First-principles data

| crystal | case | functional | remark | segregation energy referenced to the identical defect in bulk MoSi<sub>2</sub> (negative values favor segregation) [eV] |
|---|---|---|---|---|
| diffusion of the interstitial C along the coincidence interface of tetragonal MoSi2(110) with N-terminated wurtzite AlN(000-1) | 4:9 supercell match, relative rotation 0.1°, with the strain (-2.8% and -3.1%) applied to AlN | RPBE | the same calculation in r2SCAN missed its lab check; an idealized interface | -3.15 |